Simulation summary

Crystal	Space group	Functional	Result
GaAl2N3	P-3m1	GGA-PBE	length of lattice vector a 2.925 angstrom; cell parameter along the c axis 14.36 angstrom; mass per unit volume 5.174 g/cm^3; average distance from each atom to its closest neighbor 2.062 angstrom
Ag₂CuAl₉ intermetallic	P4/mmm	GGA-PBEsol	average volume per atom 16 A^3/atom